FeIn2TiO6 [P-6m2] by DFT-LDA → calculated band gap 0.0 eV
C11b TaNi2, at a pressure of 10 GPa by WC → calculated band gap 0.0 eV
Mg2Zn2S3Se [P3m1] by DFT (PBEsol) → calculated band gap 1.8 eV
rocksalt silver iodide by HSE06@PBE → calculated band gap 1.5 eV [experiment: AgI (phase not stated): band gap = 2.78 eV]
In2PAs [R3m] by HSE06 hybrid DFT → calculated band gap 0.5 eV
Sn2OF2 [C2/m] by rev-vdW-DF2 → calculated band gap 2.4 eV
HfTiS4 [P2/m], on the lattice of HfZrS4 by DFT-LDA → calculated band gap 0.2 eV
SiGe [Iba2], ε_biax = +3.6% in the (001) plane, all other strains zero by DFT (PBEsol) → calculated band gap 0.0 eV [experiment: Si0.5Ge0.5 (alloy, amorphous): optical gap = 1.45 eV (film, hydrogenated a-Si,Ge:H, about 50 at.% Ge, glow discharge, Tauc plot)]
InTeI [P21/c] by HSE06@PBE → calculated band gap 1.7 eV
4H-SiC [P63mc], -3.6% biaxial strain in the (0001) plane by GW (G0W0 from PBE) → calculated band gap 2.8 eV [experiment: unstrained SiC (4H, P63mc): band gap = 3.26 eV (below 5 K)]
Li4YTaO6 [C2], uniaxial ε_[100] = +2.4%, ε⊥ = 0 by DFT (PBE) → calculated band gap 4.1 eV
Hf2Zr2S3Se5 [P3m1], +3% biaxial strain in the (0001) plane, other dimensions held by DFT-LDA → calculated band gap 0.4 eV
Ga3N2As [P3m1], (0001) plane strained biaxially by +1% by r2SCAN meta-GGA → calculated band gap 0.0 eV
ZrSn3S8 [C2/m], +1% uniaxial strain along [010] by r2SCAN+rVV10 (remark: doubtful: the k-points may have missed a band edge, or a crossing of bands) → calculated band gap 0.4 eV
PtSe2 (platinum diselenide), two-dimensional structure by DFT (PBEsol) → calculated band gap 1.4 eV
SeMoS6 [P4/mmm], at a pressure of 4 GPa by DFT (PBEsol) → calculated band gap 0.0 eV